Simulation summary

CNH2* ⟶ NH2* + C* dissociation on the Si-terminated (111) facet of TiSi2 (C54 phase) by rev-vdW-DF2 => d(C–N) at the transition state for the bond being cleaved 1.96 Å, absolute value of the transition-state imaginary frequency, frozen slab 379 cm⁻¹, net QTAIM charge on the adsorbate in the transition state -2.29 e, zero-point energy contribution to the forward activation barrier -0.07 eV